adsorbate-free Cu(111), In atom (in C2H6In; bonded to 2 C, and to 3 Cu of the surface) of the adsorbed product of the step InMe3 → InMe2* + Me*, at a coverage of 1.14/nm² by r2SCAN+rVV10 (remark: the product may have lower forms) => shortest bond length In-C 2.18 Å, longest bond length In-C 2.19 Å, shortest bond length In-Cu (to the surface) 2.65 Å, longest bond length In-Cu (to the surface) 2.84 Å, height above the adsorbate-free surface's top heavy atom 2.3 Å